DFT results

| Formula | Symmetry | System | Method | Specific surface energy [J/m²] |
|---|---|---|---|---|
| Mg₄NiPb(110) surface | P4/nbm, no. 125 | spin polarization neglected | r2SCAN meta-GGA | 0.68 |
| Sr₂NiCu(0001) surface | P6₃/mmc, no. 194 | spin polarization neglected | r2SCAN+rVV10 | 0.36 |